At the transition-state theory on ωB97M-V//r2SCAN+rVV10 (no better than guessing on published processes) level, the initial uptake of MoOCl4 with no inhibitor on amorphous MoO$_{3}$ surface (4.1 OH nm⁻²) representing the native oxide on Mo relative to the amorphous SiO$_{2}$ surface (4.1 OH nm⁻²) (precursor at 10 Pa) (remark: r2SCAN+rVV10 missed its lab check on sticking probabilities; first steps on ideal surfaces, not a film's selectivity; one patch of a glass that a learned potential made; the limits are for a further step that takes 1 s or no time; the slab has a lower form; this approach missed its lab check on selectivity; uptake on oxidised Mo is rough) shows a lower bound on log₁₀(r_Mo,ox/r_SiO$_{2}$) for oxidized Mo at 250 °C of -8.8, a lower bound on log₁₀(r_Mo,ox/r_SiO$_{2}$) for oxidized Mo at 400 °C of -9.7, a lower bound on log₁₀(r_Mo,ox/r_SiO$_{2}$) for oxidized Mo at 550 °C of -10.2, an upper estimate of the log10 relative uptake rate, surface-oxidized Mo versus SiO$_{2}$, at 250 °C of -2.7, an upper estimate of the log10 relative uptake rate, surface-oxidized Mo versus SiO$_{2}$, at 400 °C of -2.0 and an upper estimate of the log10 relative uptake rate, surface-oxidized Mo versus SiO$_{2}$, at 550 °C of -1.5.